crystal  system  theory  remark  result
reaction Rh(cyclo[CCH2CH2CHCHCH2CH2CH])(acac)* → Rh(acac)* + cyclo[CCH2CH2CHCHCH2CH2CH]* on Rh(211)  acac: acetylacetonate  harmonic transition-state theory on RPBE//rev-vdW-DF2  an adsorbate's ring lies on the surface, and has nearly left its metal  lg(k_fwd/s⁻¹) at 200 °C 12.2; lg(k_fwd/s⁻¹) at 300 °C 12.3
the reaction MoCl5* → MoCl4* + Cl* on Mo/Si-terminated tetragonal MoSi2(110)  -  harmonic transition-state theory on r²SCAN+rVV10//rev-vdW-DF2  the same calculation in rev-vdW-DF2 missed its lab check on barriers  lg(k_fwd/s⁻¹) at 200 °C 8.6; lg(k_fwd/s⁻¹) at 300 °C 9.4; lg(k_fwd/s⁻¹) at 400 °C 10.0; log10 of the reverse rate constant in s⁻¹ at 300 °C, per site at unit coverages 3.8; reactive sticking coefficient at 300 °C (log10) 0.0
the reaction Zr(MeCp)* + H* → Zr* + MeCpH* on Si-terminated ZrSi2(021) (axes c < a < b)  MeCpH: 1-methylcyclopentadiene  harmonic transition-state theory on rev-vdW-DF2  this method missed its lab check on barriers; the path's real top is probably higher; only an estimate, as no saddle converged  log10(kf/s⁻¹) at 200 °C, per site at unit coverages -19.3; log10(kf/s⁻¹) at 300 °C, per site at unit coverages -13.4; log10(kf/s⁻¹) at 400 °C, per site at unit coverages -9.3; log10 of the reverse rate constant in s⁻¹ at 300 °C, per site at unit coverages 5.8
WOF4* → WOF3* + F* step on Si-terminated t-WSi2(112) at a N(CH3)2 precoverage of 3.2 nm⁻²  in-plane cell area 1.24 nm²  harmonic transition-state theory on r²SCAN+rVV10//rev-vdW-DF2  the same calculation in rev-vdW-DF2 missed its lab check on clean surfaces' barriers; DFT didn't follow the whole path; may be too fast, as any rise to the separated fragments isn't counted  lg(k_fwd/s⁻¹) at 200 °C 5.0; lg(k_fwd/s⁻¹) at 300 °C 6.2; lg(k_fwd/s⁻¹) at 400 °C 7.0